{"compound": "hydroxylated monoclinic HfO2(-111), with 2.3 terminal OH and 2.3 bridging OH per nm²", "system": "C atom (bonded to 3 H and C; one of 4 alike) of intact adsorbed SiH2(NEt2)2, coverage 0.57 per nm²", "method": "r2SCAN+rVV10", "bond length C-H [Å]": 1.09, "bond length C-C [Å]": 1.52, "height above the adsorbate-free surface's top heavy atom [Å]": 1.6}
{"compound": "OH-terminated β-Ga2O3(010) with 5.8 terminal and 5.8 bridging hydroxyls per nm²", "system": "C atom (in C4H10GaO3; bonded to 2 H, C and Ga; C-C 1.54 Å, C-Ga 1.97 Å) of the adsorbed product of the step O-GaEt2* + O3 → O-GaEt(CH2CH2-OOOH)* (earlier: GaEt3 binds at O-H and loses Et as C2H6), areal coverage of 0.73 per square nanometer", "method": "r2SCAN+rVV10", "remark": "the product may have lower forms", "bond length C-H [Å]": 1.09, "height above the adsorbate-free surface's top heavy atom [Å]": 0.6}
{"compound": "structurally distorted (100)-oriented cubic TaN with a bare surface", "system": "C atom (bonded to 3 H and In) of intact adsorbed InMe3, areal coverage of 0.65 per square nanometer", "method": "r2SCAN+rVV10", "remark": "the thin slab distorts; the surface is metastable, as it has a lower form; at best metastable, as a reacted form is lower", "bond length C-H [Å]": 1.09, "bond length C-In [Å]": 2.17, "height above the adsorbate-free surface's top heavy atom [Å]": 2.7}
{"compound": "bare In0.5Ga0.5As(110)", "system": "C atom (bonded to H, O and 2 C) of intact adsorbed iPrOH, coverage 0.69 per nm²", "method": "r2SCAN+rVV10", "remark": "the alloy is an ordered stand-in", "bond length C-H [Å]": 1.09, "bond length C-O [Å]": 1.46, "bond length C-C [Å]": 1.51, "height above the adsorbate-free surface's top heavy atom [Å]": 2.3}
{"compound": "bare GaN(10-10) surface", "system": "C atom (bonded to 3 H and Ga; one of 3 alike) of intact adsorbed GaMe3, areal coverage of 1.01 per square nanometer", "method": "r2SCAN+rVV10", "remark": "at best metastable, as a reacted form is lower", "bond length C-H [Å]": 1.10, "bond length C-Ga [Å]": 2.03, "height above the adsorbate-free surface's top heavy atom [Å]": 2.2}
{"compound": "(2×2)-O/Ru(0001) (0.25 ML, hcp hollow)", "system": "C atom (bonded to 3 H and C; C-C 1.53 Å) of intact adsorbed ZnEt2, areal coverage of 0.57 per square nanometer", "method": "r2SCAN+rVV10", "remark": "at best metastable, as a reacted form is lower", "bond length C-H [Å]": 1.09, "height above the adsorbate-free surface's top heavy atom [Å]": 2.5}
{"compound": "hydroxylated α-cristobalite SiO2(101) (single silanols, 4.9 OH/nm²)", "system": "C atom (in C12H21O5Ti; bonded to 3 H and C; C-C 1.51 Å; one of 4 alike) of the adsorbed product of the step O-Ti(C5Me5)(OMe)2* + O3 → O-Ti(OMe)2(C5Me5O3)* (earlier: Ti(C5Me5)(OMe)3 binds at O-H and loses OMe as MeOH), areal coverage of 0.61 per square nanometer", "method": "r2SCAN+rVV10", "remark": "the product may have lower forms", "bond length C-H [Å]": 1.09, "height above the adsorbate-free surface's top heavy atom [Å]": 1.3}
{"compound": "(0001)-oriented β-Si3N4 with surface concentrations of 6.0 × 10¹⁴ NH2/cm² and 6.0 × 10¹⁴ NH/cm²", "system": "C atom (in a molecule with no bond to the surface; bonded to 2 H, N and C; one of 4 alike) of intact adsorbed Hf(NEtMe)4, areal coverage of 0.67 per square nanometer", "method": "r2SCAN+rVV10", "bond length C-H [Å]": 1.10, "bond length C-N [Å]": 1.45, "bond length C-C [Å]": 1.53, "height above the adsorbate-free surface's top heavy atom [Å]": 6.6}
{"compound": "clean Cu(100) surface", "system": "C atom (bonded to H, 2 C and Hf; one of 5 alike) of intact adsorbed HfCp(NMe2)3, areal coverage of 0.99 per square nanometer", "method": "r2SCAN+rVV10", "bond length C-H [Å]": 1.08, "shortest bond length C-C [Å]": 1.41, "longest bond length C-C [Å]": 1.42, "bond length C-Hf [Å]": 2.57, "height above the adsorbate-free surface's top heavy atom [Å]": 5.2}
{"compound": "hydroxylated anatase TiO2(001) at a terminal OH coverage of 4.7 nm⁻²", "system": "C atom (in C4H11O3Ti; bonded to 3 H and C; one of 2 alike) of the adsorbed product of the step O-Ti(OEt)3* + H2O → O-Ti(OH)(OEt)2* + EtOH (earlier: Ti(OEt)4 monomer binds at O-H and loses OEt as EtOH), areal coverage of 0.78 per square nanometer", "method": "r2SCAN+rVV10", "remark": "the real surface's full reconstruction is left out; the product may have lower forms", "bond length C-H [Å]": 1.09, "bond length C-C [Å]": 1.51, "height above the adsorbate-free surface's top heavy atom [Å]": 2.9}